crystal & space group & case & method & remark & result \\
\hline
RhCu$_{3}$Ag$_{2}$ & Amm2 & - & r2SCAN+rVV10 & - & density of states within about 0.2 eV of the Fermi level 0.345 states/eV per atom \\
ordered Cd$_{0.4}$Hg$_{0.6}$S & R3m & ε_[1$\bar{1}$00] = +2.4%, uniaxial & Stillinger-Weber (force field) & - & volume 25 Å³/atom \\
ordered CdSe$_{0.5}$Te$_{0.5}$ & P$\bar{4}$m2 & - & bond-order (force field) & - & shear modulus (Hill average) 18.79 GPa; Young's modulus (Hill average) 49.28 GPa; energy relative to the Pmn21 structure -0.330 meV/atom; Poisson's ratio (Hill average) 0.311; longitudinal speed of sound in a polycrystal 3.426 km/s; transverse speed of sound in a polycrystal 1.792 km/s \\
V2CrN & P63/mmc & - & HSE06 & doubtful: it includes the strain energy of another functional's geometry & formation energy -0.2 eV/atom \\
LaRuIrAsP & C222 & - & PET-MAD-S 1.6 (machine-learned potential) & - & volume 19 Å³/atom \\
WTiSn2Se8 & C2/m & - & HSE06 & - & density of states within about 0.4 eV of the Fermi level 0.343 states/eV per atom \\
Ni$_{2}$Se & Cmcm & ε_[001] = -1%, uniaxial & r2SCAN+rVV10 & - & density of states within about 0.2 eV of the Fermi level 1.036 states/eV per atom; energy relative to the unstrained cell 0.467 meV/atom; uniaxial stress, positive in tension -0.981 GPa \\
Mg3HfTi2Ag6 & Cmmm & +2% uniaxial strain along [100] & HISS & - & net magnetic moment 0.3 μB/atom \\
Pb$_{2}$CdS$_{2}$Se & C2/m & - & AM05 & - & hole mass (harmonic mean over directions) 0.225 m_e \\
FeNi5 & P-62m & - & SevenNet-0 (machine-learned potential) & - & volume 11 Å³/atom \\
AlB2-type chromium diboride & - & (0001)-plane biaxial strain: +3%, cell clamped out of plane & LDA & without LO-TO splitting & highest zone-center phonon frequency 834 cm-1 \\
Re3WTe2S2Se4 & Pm & - & revTPSS & - & density of states within about 0.4 eV of the Fermi level 0.381 states/eV per atom \\
BaGd$_{2}$Se$_{3}$ & P$\bar{3}$m1 & keeping the BaLa$_{2}$Se$_{3}$ lattice & PBEsol+SOC & - & net magnetic moment 2.2 μB/atom \\
FeNi6Sb & P4/mmm & - & LDA (VWN) & - & density of states within about 0.2 eV of the Fermi level 0.752 states/eV per atom; spin polarisation near the Fermi level -45.61 %; largest spin moment on one atom 2.858 μB \\
SrMgHg$_{2}$In$_{2}$ & P$\bar{3}$m1 & - & MS1 & - & density of states within about 0.2 eV of the Fermi level 0.400 states/eV per atom \\
InGaO$_{3}$ II & - & under +1.5% shear between [1$\bar{1}$00] and [0001] & r²SCAN & - & energy relative to the unstrained cell 0.808 meV/atom; shear stress 1.498 GPa \\